First-principles data

[GGA-PBE] Fe (#225) (remark: doubtful): bulk modulus = 285 GPa [experimental value: Fe (cubic): bulk modulus = 173.1 GPa]